Computed values

| Formula | Case | Functional | Remark | H(298 K) − ΣH(free reactants, 298 K) [kJ mol⁻¹] |
|---|---|---|---|---|
| gas-phase pre-insertion complex of WBr₅ and SiCl₂ leading to W(SiBrCl₂)Br₄ | in the doublet electronic state | r2SCAN-D4//ωB97X-D3(BJ) | not checked against measurements; strong spin-orbit coupling is left out | -54.0 |
| reactant complex of the gas-phase addition MoO2(acac)2 + N2H4 → MoO(NH2NH)(acac)2(OH) | singlet; acac: acetylacetonate | PBE0-D3(BJ)//ωB97X-D3(BJ) | not checked against measurements | -33.5 |
| pre-reaction complex of the gas-phase protolysis MoO(NH₂)₃Cl + NH₃ → MoO(NH₂)₄ + HCl | singlet spin state | r2SCAN-D4//ωB97X-D3(BJ) | not checked against measurements | -36.4 |
| complex of Sc(N(CH₃)₂)3 with OH formed ahead of the gas-phase abstraction Sc(N(CH₃)₂)3 + OH → Sc(CH₃NCH₂)(N(CH₃)₂)2 + H₂O | in the doublet electronic state | PBE0-D3(BJ)//ωB97X-D3(BJ) | not checked against measurements | -312.4 |
| pre-reaction complex of the gas-phase protolysis WOCl₄ + CH₃CH₂OH → WO(CH₃CH₂O)Cl₃ + HCl | singlet spin state | ωB97M-V//ωB97X-D3(BJ) | not checked against measurements | -78.9 |
| intermediate of the gas-phase ligand exchange Cu(dmap)2 + AlH(CH3)2 → CuH(dmap) + Al(dmap)(CH3)2 | doublet, with both the old and the new bonds; dmap: 1-dimethylamino-2-propoxide | r2SCAN-D4//ωB97X-D3(BJ) | not checked against measurements | -180.0 |
| reactant complex of the gas-phase oxidative addition Ir(EtCp)(CO) + SiH2Cl2 → Ir(SiH2Cl)(EtCp)Cl(CO) | triplet multiplicity | PBE0-D3(BJ)//ωB97X-D3(BJ) | not checked against measurements; strong spin-orbit coupling is left out | -31.0 |
| intermediate of the gas-phase oxidative addition Rh(hfac)(CO) + CH4 → RhH(hfac)(CH3)(CO) | singlet, with both the old and the new bonds; hfac: hexafluoroacetylacetonate | PW6B95-D3(BJ)//ωB97X-D3(BJ) | not checked against measurements | -60.8 |
| intermediate formed when IrCl₃ undergoes gas-phase ligand exchange with AlI₃ to yield IrCl₂I and AlClI₂ | triplet spin state, new bonds formed and old bonds not yet broken | r2SCAN-D4//ωB97X-D3(BJ) | not checked against measurements; strong spin-orbit coupling is left out | -176.0 |
| intermediate of the gas-phase oxidative addition Rh(hfac)(CO) + HCl → RhH(hfac)Cl(CO) | singlet, with both the old and the new bonds; hfac: hexafluoroacetylacetonate | PBE0-D3(BJ)//ωB97X-D3(BJ) | not checked against measurements | -76.8 |
| intermediate of the gas-phase protolysis Pt(CH3)3Cp + HBr → Pt(CH3)2CpBr + CH4 | singlet state, with the old Pt-C and the new H-C as its only reacting bonds | r2SCAN-D4//ωB97X-D3(BJ) | not checked against measurements | 92.8 |
| complex of WH₄Br with AlH₂Br formed when WH₃Br₂ and AlH₃ exchange ligands in the gas phase | in the doublet electronic state | PW6B95-D3(BJ)//ωB97X-D3(BJ) | not checked against measurements; strong spin-orbit coupling is left out | -194.9 |
| pre-reaction complex of the gas-phase protolysis ScBr₂F + HF → ScBrF₂ + HBr | singlet spin state | r2SCAN-D4//ωB97X-D3(BJ) | not checked against measurements | -82.7 |
| reactant complex of the gas-phase oxidative addition CuCp + HI → CuHCpI | singlet spin state | PBE0-D3(BJ)//ωB97X-D3(BJ) | not checked against measurements | -93.1 |
| pre-reaction complex of the gas-phase protolysis SiBr(OH)₃ + H₂O → Si(OH)₄ + HBr | singlet spin state | r2SCAN-D4//ωB97X-D3(BJ) | not checked against measurements | -29.9 |
| gas-phase adduct of RuCl₂(CO)₂ with HI preceding oxidative addition to form RuHCl₂I(CO)₂ | singlet spin state | r2SCAN-D4//ωB97X-D3(BJ) | not checked against measurements | -55.3 |
| complex of InClF₂ with SiCl₃F formed when InF₃ and SiCl₄ exchange ligands in the gas phase | singlet spin state | ωB97M-V//ωB97X-D3(BJ) | not checked against measurements | -150.6 |
| intermediate in the homogeneous gas-phase conversion of PtF₆ and CH₃CH₂OH into Pt(CH₃CH₂O)F₅ and HF via protolysis | triplet, whose only reacting bonds are the old Pt-F and the new H-F | PBE0-D3(BJ)//ωB97X-D3(BJ) | not checked against measurements; strong spin-orbit coupling is left out | -42.8 |
| product complex of the gas-phase ligand exchange Co(acac)2 + SiH(CH3)3 → CoH(acac) + Si(CH3)3(OC(CH3)(CHC(CH3)(O))) | quartet; acac: acetylacetonate | PW6B95-D3(BJ)//ωB97X-D3(BJ) | not checked against measurements | 56.5 |
| the reactant complex of the gas-phase addition W((CH3)3CN)2(N(CH3)2)2 + N2H4 → W((CH3)3CNH)((CH3)3CN)(N(CH3)2)2(NH2NH) | singlet | PW6B95-D3(BJ)//ωB97X-D3(BJ) | not checked against measurements | -26.9 |
| intermediate of the gas-phase ligand exchange Ir(acac)(cod) + SiH(CH3)3 → IrH(cod) + Si(CH3)3(OC(CH3)(CHC(CH3)(O))) | singlet, whose only reacting bonds are the old Ir-O and the new Ir-H; acac: acetylacetonate, cod: 1,5-cyclooctadiene | PW6B95-D3(BJ)//ωB97X-D3(BJ) | not checked against measurements | -23.8 |
| the reactant complex of the gas-phase protolysis AlH(CH3)2 + (CH3)2NNH2 → Al(CH3N(CH3)NH)(CH3)2 + H2 | singlet | ωB97M-V//ωB97X-D3(BJ) | not checked against measurements | -118.9 |
| the reactant complex of the gas-phase protolysis Hf(NH2)3I + NH3 → Hf(NH2)4 + HI | singlet | ωB97M-V//ωB97X-D3(BJ) | not checked against measurements | -69.8 |
| pre-reaction complex of the gas-phase protolysis Al(CH₃)F₂ + HF → AlF₃ + CH₄ | singlet spin state | PW6B95-D3(BJ)//ωB97X-D3(BJ) | not checked against measurements | -53.0 |